DFT results

| formula | symmetry | case | method | remark | result |
|---|---|---|---|---|---|
| orthorhombic CuSrO2 | - | -1% axial strain in the [010] direction | PBEsol | - | magnetization M 0.0 μ_B/atom |
| AlGaAgNaO4 | I-4, no. 82 | I-4-type order, 33% pairs of dissimilar atoms | r2SCAN | - | heat of formation -2.1 eV/atom |
| MnIr3Ga4 | Im-3m | - | BEEF-vdW | not the ground state | electronic density of states near the Fermi level (within about 0.2 eV) 0.574 states/eV per atom; spin polarization near E_F -65.24 %; highest spin magnetic moment among all atomic sites 1.538 μ_B |
| NbHfS4 | P-3m1, no. 164 | - | TASK | - | electronic density of states near the Fermi level (within about 0.4 eV) 0.312 states/eV per atom |
| SrYMg4Pt2 | Amm2 | +1% uniaxial strain along [100] | HSE06 | - | V/N 23 Å³ per atom |
| Cu2Pd3 | R-3m, no. 166 | - | PBEsol | without LO-TO splitting | highest phonon wavenumber at q = 0 (without LO–TO splitting) 250 cm^-1 |
| CrRbTeO6 | P312, no. 149 | under 15 GPa | PBEsol | - | highest spin magnetic moment among all atomic sites 0.960 μ_B; magnetocrystalline anisotropy energy (positive for an easy axis) -0.010 meV per atom; uniaxial magnetocrystalline anisotropy constant K_u (positive for easy axis) -0.131 MJ/m³; local orbital moment on the most magnetic species -0.003 μ_B |
| Ca2TeSO8 | P-4m2, no. 115 | - | HSE06 | - | V/N 29 Å³ per atom |
| InTi3N | Pm-3m, no. 221 | -1.6% axial strain in the [001] direction | SevenNet-l3i5+D3(BJ) (machine-learned potential) | - | strain-induced change in total energy 2.268 meV per atom; uniaxial stress σ (positive in tension) -3.191 GPa |
| Pd3Te8 | R-3, no. 148 | under 8 GPa | MS0 | - | electronic density of states near the Fermi level (within about 0.4 eV) 0.424 states/eV per atom |
| PtHf3S8 | P-3m1, no. 164 | - | PET-MAD-S 1.6+D3(BJ) (machine-learned potential) | - | heat of formation -1.6 eV/atom |
| Co2Nb3TaSi4 | C2, no. 5 | - | PBEsol | - | Debye temperature (elastic) 561.9 K |